Computed values

crystal & space group & system & theory & remark & result & experimental value \\
\hline
Ge5SnS5Te & P3m1, #156 & (0001) plane strained biaxially by -3.6% & rVV10 & - & volume 24.5 Å³/atom & - \\
Ge6S5Se & C2/m, #12 & - & r2SCAN & - & volume 20.2 Å³/atom & - \\
Cu3Au-type Pt3V & - & uniaxial strain ε = -3% along [001] & r2SCAN & - & density of states within about 0.2 eV of the Fermi level 0.943 states/eV per atom; mean Fermi velocity 2.909 10⁵ m/s; spin polarisation near the Fermi level 61.63 %; largest spin moment on one atom 1.726 μB; energy relative to the unstrained cell 10.37 meV/atom; uniaxial stress, positive in tension -7.210 GPa & unstrained Pt3V (phase not stated): ordered moment 1 μB (for V, 1.7 K, atomically ordered) \\
Ti2V3Cr intermetallic & R-3m, #166 & - & PBEsol & - & formation energy 0.01 eV/atom & - \\
tetragonal HfO2 & - & - & HSE06+BSE & - & refractive index at 589 nm with excitons 2.251 & HfO2 (phase not stated): refractive index 2.122 (at 589 nm) \\
indium manganese gallium fluoride InMnGaF6 & P312, #149 & (0001) plane strained biaxially by +1.5% & PBEsol & - & lowest optical phonon at the zone centre (negative if imaginary) 54.18 cm⁻¹ & - \\
ordered LaOCl0.5Br0.5 & P4mm, #99 & - & MACE-MPA-0 (machine-learned potential) & - & volume 20.7 Å³/atom & - \\
ordered Cd0.4Hg0.4Zn0.2Se & Cm, #8 & (001) plane strained biaxially by -1.5% & r2SCAN & - & longest distance from Cd to its first shell of neighbours 2.652 Å; strain normal to the (001) plane 1.838 % & - \\
ordered Mg0.25Cd0.25Zn0.5Se0.5S0.5 & C2, #5 & under biaxial strain of -2.25% in the (001) plane, other dimensions fixed & HSE06 & - & computed smallest direct gap 2.893 eV; energy relative to the unstrained cell 10.62 meV/atom; mean in-plane stress, positive in tension -3.354 GPa & - \\
strontium calcium indium oxide Sr2CaInO & P4/mmm, #123 & - & LAK & doubtful & density of states within about 0.2 eV of the Fermi level 0.431 states/eV per atom & - \\
Cs2SeI4 & I4/mmm & +1.2% biaxial strain in the (001) plane & HSE06 & - & volume 54.9 Å³/atom & - \\
titanium ruthenium aluminum nitride Ti3RuAl2N2 & P3m1, #156 & - & PBEsol & without LO-TO splitting & highest zone-center phonon frequency 605 cm-1 & - \\